DFT results

With PBE, we obtain for a neutral vacant lithium site (site 3 of 8) in NbTaLi₁₆P₈O (R3, No. 146) (supercell size: 27 atoms) (remark: doubtful) a net spin magnetisation per cell of 0.000 μ_B and a largest atomic spin magnetic moment of 0.000 μ_B.
With PBE, we obtain for a neutral vacant cadmium site (site 3 of 3) in Zn₂HgCd₃Se₆ (P3m1, No. 156) (supercell size: 36 atoms) (remark: doubtful) a net spin magnetisation per cell of 0.254 μ_B and a largest atomic spin magnetic moment of 0.054 μ_B.
Calculations on a neutral vacant zinc site (site 3 of 3) in Zn₅Mg₃O₈ (Amm2, No. 38) (supercell size: 32 atoms) with LDA yield a net spin magnetisation per cell of 1.962 μ_B and a largest atomic spin magnetic moment of 0.283 μ_B.
With r2SCAN+rVV10, we obtain for a neutral vacant carbon site in rhodochrosite (MnCO₃) (R3̄c, No. 167) (supercell size: 40 atoms) a net spin magnetisation per cell of 2 μ_B and a largest atomic spin magnetic moment of 4.265 μ_B.
Calculations on a neutral Ge vacancy in SnGeO4 (Cmmm) (24-atom cell) with PBEsol yield a net spin magnetisation per cell of 3.989 μ_B and a largest atomic spin magnetic moment of 0.473 μ_B.
With PBE, we obtain for a sulfur substitutional on chlorine in PdK₂Cl₆ (Fm3̄m, No. 225) (doped with 16.7% sulfur) a net spin magnetisation per cell of 1 μ_B and a largest atomic spin magnetic moment of 0.504 μ_B.
Calculations on Zn substituting for Al in BaAlSiH (P3m1) (under +0.5% of biaxial strain in the (0001) plane (on the ordered crystal's own axes), 1 in 9) with PBEsol+D3(BJ) (remark: doubtful) yield a net spin magnetisation per cell of 0.002 μ_B and a largest atomic spin magnetic moment of 0.000 μ_B.
Calculations on a neutral vacant fluorine site in ScF₃ (Pm3̄m, No. 221) (supercell size: 32 atoms) with vdW-DF-cx yield a net spin magnetisation per cell of 1 μ_B and a largest atomic spin magnetic moment of 0.359 μ_B.
Calculations on a neutral vacant oxygen site (site 4 of 4) in Ti₂SrBaO₆ (P4mm, No. 99) (supercell size: 30 atoms) with optB88-vdW+U (remark: doubtful: the moment doesn't fit the electron count, so bands are partly filled on this k-mesh) yield a net spin magnetisation per cell of 1.125 μ_B and a largest atomic spin magnetic moment of 0.163 μ_B.
With r2SCAN+D3(BJ), we obtain for an arsenic substitutional on sulfur (site 1 of 5) in a sheet of Zr₃Hf₂S₁₀ (doped with 5% arsenic) (remark: doubtful) a net spin magnetisation per cell of 0.333 μ_B and a largest atomic spin magnetic moment of 0.090 μ_B.
Calculations on an antimony substitutional on manganese in MnS (R3̄m, No. 166) (1 out of 14) with r2SCAN yield a net spin magnetisation per cell of 4 μ_B and a largest atomic spin magnetic moment of 4.355 μ_B.
Calculations on a germanium substitutional on indium in AlGaInP₃ (P3m1, No. 156) (1 out of 4) with PBEsol+D3 (remark: doubtful) yield a net spin magnetisation per cell of 0.240 μ_B and a largest atomic spin magnetic moment of 0.037 μ_B.
With PBE, we obtain for a gallium substitutional on germanium in SiGeO₄ (Pnc2, No. 30) (1 out of 4) a net spin magnetisation per cell of 0.960 μ_B and a largest atomic spin magnetic moment of 0.126 μ_B.
With vdW-DF-cx, we obtain for a chlorine substitutional on sulfur (site 2 of 3) in SnHfS₃Se (P3m1, No. 156) (1 out of 12) (remark: doubtful) a net spin magnetisation per cell of 0.334 μ_B and a largest atomic spin magnetic moment of 0.067 μ_B.
Calculations on a neutral Zn vacancy (next to 1 Se and 3 Te) in Zn2SeTe (P3m1) (36-atom cell) with PBE (remark: doubtful) yield a net spin magnetisation per cell of 0.248 μ_B and a largest atomic spin magnetic moment of 0.029 μ_B.
With PBE+D3(BJ), we obtain for a neutral sulfur-on-aluminum antisite (next to 1 Al and 3 Se) in Al₂SeS (P6̄m2, No. 187) (supercell size: 72 atoms) (remark: doubtful: the moment doesn't fit the electron count, so bands are partly filled on this k-mesh) a net spin magnetisation per cell of 0.781 μ_B and a largest atomic spin magnetic moment of 0.160 μ_B.
With PBE, we obtain for an oxygen substitutional on fluorine in CaFCl (P4/nmm, No. 129) (+0.75% equibiaxial strain parallel to (001), O doping level 25%) a net spin magnetisation per cell of 1 μ_B and a largest atomic spin magnetic moment of 0.478 μ_B.
With HSE06+D3(BJ), we obtain for a copper substitutional on cadmium (next to 1 S and 3 Se) in Cd₂HgS₂Se (P3m1, No. 156) (1 out of 8) (remark: doubtful) a net spin magnetisation per cell of 0.000 μ_B and a largest atomic spin magnetic moment of 0.000 μ_B.
With PBE0, we obtain for a phosphorus substitutional on carbon (next to 1 Si and 3 Ti) in TiSiC₂ (P6₃mc, No. 186) (1 out of 16) (remark: doubtful) a net spin magnetisation per cell of 0.500 μ_B and a largest atomic spin magnetic moment of 0.051 μ_B.
Calculations on a tungsten substitutional on niobium in NbTaLi₂O₆ (R3, No. 146) (1 out of 4) with PBEsol (remark: doubtful) yield a net spin magnetisation per cell of 0.330 μ_B and a largest atomic spin magnetic moment of 0.168 μ_B.
With RPBE, we obtain for a neutral Al vacancy in Al2PAs (P-4m2) (32-atom cell) (remark: doubtful: the moment doesn't fit the electron count, so bands are partly filled on this k-mesh) a net spin magnetisation per cell of 1.874 μ_B and a largest atomic spin magnetic moment of 0.142 μ_B.
Calculations on a tin substitutional on gallium in GaInTe₂ (I4/mcm, No. 140) (1 out of 8) with HSE06 (remark: doubtful) yield a net spin magnetisation per cell of 1 μ_B.
With PBEsol, we obtain for a neutral nickel-on-aluminum antisite in Al₄Ni₃Co (Im3̄m, No. 229) (supercell size: 32 atoms) (remark: doubtful) a net spin magnetisation per cell of 2.952 μ_B.
With mBJ, we obtain for P substituting for O (next to 1 Si) in sillimanite (Al2SiO5) (Pnma) (1 in 20) a net spin magnetisation per cell of 1 μ_B and a largest atomic spin magnetic moment of 0.452 μ_B.
With PBE, we obtain for a gallium substitutional on silicon in sinoite (Si₂N₂O) (1 out of 12) (remark: doubtful: the moment doesn't fit the electron count, so bands are partly filled on this k-mesh) a net spin magnetisation per cell of 0.851 μ_B and a largest atomic spin magnetic moment of 0.110 μ_B.
With PBEsol+D3(BJ), we obtain for a neutral Al vacancy (6-fold site) in θ-Al2O3 (C2/m) (30-atom cell) a net spin magnetisation per cell of 3 μ_B and a largest atomic spin magnetic moment of 0.523 μ_B.
With PBE, we obtain for a vanadium substitutional on titanium (site 2 of 2) in Ti₃Sr₂BaO₉ (P3̄m1, No. 164) (1 out of 6) (remark: doubtful: the moment doesn't fit the electron count, so bands are partly filled on this k-mesh) a net spin magnetisation per cell of 0.500 μ_B and a largest atomic spin magnetic moment of 0.504 μ_B.
Calculations on a gold substitutional on magnesium (site 2 of 3) in GaMg₆LiO₈ (P4/mmm, No. 123) (1 out of 12) with r2SCAN yield a net spin magnetisation per cell of 1 μ_B and a largest atomic spin magnetic moment of 0.511 μ_B.
With PBE+D3(BJ), we obtain for a neutral Bi vacancy in K2AgBi (Cmcm) (32-atom cell) (remark: doubtful) a net spin magnetisation per cell of 0.488 μ_B and a largest atomic spin magnetic moment of 0.037 μ_B.
With r2SCAN+rVV10, we obtain for Si substituting for P in TiPBr (P3m1) (1 in 9) a net spin magnetisation per cell of 1 μ_B and a largest atomic spin magnetic moment of 0.133 μ_B.
With HSE03, we obtain for a neutral Sb-on-In antisite (next to 1 As and 3 Sb) in In2AsSb (P3m1) (36-atom cell) a net spin magnetisation per cell of 0.004 μ_B and a largest atomic spin magnetic moment of 0.002 μ_B.
With PBE, we obtain for a neutral vacant germanium site in Zr₃Ge₃N₈ (R3, No. 146) (supercell size: 28 atoms) (remark: doubtful) a net spin magnetisation per cell of 4 μ_B.